According to GLLB-SC, monoclinic Be2BiP3Si2 in C2 has an effective mass of electrons of 0.24 mₑ.
According to rSCAN, LiBSe2 in I-42d (-1% uniaxial strain along [001]) has an effective mass of electrons of 0.41 mₑ.